Simulation summary

Calculations on titanium aluminide (101) deposited on Al-terminated lithium aluminate (101) with r2SCAN+rVV10 with HSE06 band edges yield an n-SBH of 2.62 eV.